Calculated properties

LaPdCuAu [R3m]
functional: r2SCAN
ρ × λ (worst axis): 37.4 ×10⁻¹⁶ Ω m²

Y5Zn4Ga [P4/mmm]
functional: r2SCAN
number of electrons in occupied 4p states per Ga atom: 2.4
occupied Ga 4p band center relative to the Fermi level: -1.91 eV

YFeIr [Imma]
functional: r2SCAN
mean Bader effective charge Q_B of Y: 1.61 e
mean Bader effective charge Q_B of Fe: 0.02 e
mean Bader effective charge Q_B of Ir: -1.63 e

scandium(III) carbonate [I213]
functional: HSE06
computed E_gap: 6.58 eV

La2Pd3Sn2 [C2/m]
functional: r2SCAN
interband contribution to ε_2 at 0.5 eV: 39
interband contribution to ε_2 at 0.75 eV: 41
interband contribution to ε_2 at 1 eV: 29
interband contribution to ε_2 at 1.25 eV: 26
interband contribution to ε_2 at 1.5 eV: 25
interband contribution to ε_2 at 2 eV: 18

Pd8Al2Ge [C2/m]
functional: r2SCAN
volume per atom: 14.9 A^3/atom

TiAgAuIn [I-4m2]
functional: r2SCAN
mean Bader effective charge Q_B of Ti: 1.39 e
mean Bader effective charge Q_B of Ag: -0.55 e
mean Bader effective charge Q_B of Au: -1.24 e
mean Bader effective charge Q_B of In: 0.40 e

CsAlTe2 [C2/c]
functional: r2SCAN + SOC
energy separation of the spin-split valence bands: 0.00 meV
spin-splitting parameter α of the valence band: 0.00 eV Å
SOC-induced conduction-band spin splitting: 0.00 meV
linear spin-splitting coefficient of the conduction band: 0.00 eV Å

Sr2NbWO6 [Fm-3m]
functional: r2SCAN+U
m_e*: 0.67 m_e

LiAc3V2O9 [C2]
functional: r2SCAN+U shifted to the HSE06 gap
principal refractive index at 589 nm (18° from a): 2.25
n_b(589 nm): 2.34
refractive index at 19° from [001] at a wavelength of 589 nm: 2.35

Sr3Ni2Ga9 [Immm]
functional: r2SCAN
zz component of the Ni electric-field-gradient tensor in its principal axis system: -0.29 ×10²¹ V/m²
electric field gradient asymmetry η at the nickel nucleus: 0.88
abs(C_Q) for Ni: 1.14 MHz
highest pure quadrupole resonance frequency of nickel: 0.640 MHz

Ti3Te [Pm-3m]
functional: r2SCAN
density of states at the Fermi energy: 0.87 per eV per atom